MgPb2S2Se in Imm2
functional: PBEsol
ΔEf: -0.78 eV atom⁻¹

AlCuFe2 in Pmmm
functional: RPBE
remark: doubtful: it includes the strain energy of another functional's geometry
ΔEf: -0.05 eV atom⁻¹

SnPbCu2S5 in P3m1
functional: vdW-DF-cx
ΔEf: -0.34 eV atom⁻¹

Ti2MgSrO6 in I-42m
functional: MACE-MPA-0 (machine-learned potential)
ΔEf: -3.07 eV atom⁻¹

PtPdS2 in Pmm2
functional: r2SCAN
remark: doubtful: it includes the strain energy of another functional's geometry
ΔEf: -0.51 eV atom⁻¹

TiHf2SiO8 in Cmm2
functional: LDA
remark: doubtful: it includes the strain energy of another functional's geometry
ΔEf: -3.42 eV atom⁻¹

Al3N2Sb in P3m1
functional: r2SCAN
remark: doubtful: it includes the strain energy of another functional's geometry
ΔEf: -0.89 eV atom⁻¹

Sn2ZrPb3O9 in Cmmm
functional: r2SCAN
ΔEf: -1.97 eV atom⁻¹